Crystal & Space group & System & Theory & Remark & Result \\
\hline
amorphous In-Zn-O with In:Zn = 1:3 & - & O atom (bonded to 1 In and 3 Zn; 3.85 Å from the defect) at interstitial H (charge -1; as a hydroxyl; nearest metals Zn at 2.4 Å, Zn at 2.5 Å, Zn at 2.6 Å, Zn at 2.6 Å and Zn at 2.7 Å) & r2SCAN & not checked against measurements; a learned potential made the glass; it may ionize in a larger cell; metals trap two of the electrons, and in HSE06 such forms are almost never as stable as charge +1; without the cell's charged background, about 0.2 eV higher per unit of positive charge; with the core hole its sign may differ & initial-state O 1s binding-energy shift (relative to its element's mean in the defect-free film) 0.57 eV; initial-state O 1s binding-energy shift (relative to the same atom without the defect) 0.03 eV \\
monoclinic zirconia & P2$_{1}$/c, monoclinic & Cr on the Zr site, dopant-favourable growth limit, (Δμ_Cr, Δμ_Zr) = (-4.49, -9.04) eV with respect to the elements & r²SCAN with HSE06 band edges & not checked against measurements & formation energy with Fermi level at valence band top (charge +2) -0.80 eV; formation energy with Fermi level at valence band top (charge +1) 0.19 eV; formation energy with Fermi level at valence band top (charge 0) 1.51 eV; formation energy with Fermi level at valence band top (charge -1) 3.43 eV; formation energy with Fermi level at valence band top (charge -2) 8.10 eV; formation energy with Fermi level in mid gap 0.83 eV \\
gaseous CH2FCF2 & - & name: 1,1,2-trifluoroethyl radical & CCSD(T)//ωB97X-D3(BJ) & - & adiabatic ionization energy 8.33 eV \\
CH$_{2}$CHOH on W(110) & - & - & rev-vdW-DF2 & - & zero-point energy change on adsorption -0.03 eV; net Bader charge on the adsorbate -0.81 e; work function change on adsorption (one adsorbate per 1.14 nm²) -0.59 eV; highest harmonic wavenumber of the adsorbate 3520 cm-1 \\
surface reaction Si$_{2}$Cl$_{6}$(ads) → SiCl$_{2}$SiCl$_{3}$(ads) + Cl(ads) on Ni/Si-terminated NiSi(111) with 2.6 Si adatoms per nm² & - & 1.16 nm² surface supercell & harmonic transition-state theory on r²SCAN+rVV10//rev-vdW-DF2 & the same calculation in rev-vdW-DF2 missed its lab check on clean surfaces' barriers & log10 of the forward rate constant in s⁻¹ (200 °C) 6.7; log10 of the forward rate constant in s⁻¹ (300 °C) 7.7; log10 of the forward rate constant in s⁻¹ (400 °C) 8.3; log10 of the backward rate constant in s⁻¹ (300 °C, per site at unit coverages) -1.6; log10 of the reaction probability per collision from the gas (300 °C) -4.9 \\
O-covered Ge(100) at 6.3 O atoms/nm², starting from the clean p(2×2) buckled-dimer surface & - & reaction O(g) → O(surface), surface unit cell of 1.28 nm² & RPBE//r²SCAN+rVV10 & r2SCAN+rVV10 missed its lab check on metals; a rebuilt layer, which a real surface needn't reach & mean reaction energy (from zero up to this coverage) -5.26 eV \\
an isolated pair of neutral I and Au atoms & - & lowest electronic state found, head-on collision, by centre-of-mass energy & scalar-relativistic LDA & not checked against measurements & distance of closest approach (at 1 eV) 1.931 Å; distance of closest approach (at 3 eV) 1.866 Å; distance of closest approach (at 10 eV) 1.720 Å; distance of closest approach (at 30 eV) 1.524 Å; distance of closest approach (at 100 eV) 1.268 Å; distance of closest approach (at 300 eV) 1.029 Å \\
Si-terminated MoSi$_{2}$(10-11) slab (hexagonal bulk structure) with CO$_{2}$ adsorbed & - & - & RPBE//rev-vdW-DF2 & the same calculation in rev-vdW-DF2 missed its lab check & adsorption energy (negative if bound) 0.27 eV; formation energy (against H2O(g), CH4(g) and H2(g)) 2.29 eV \\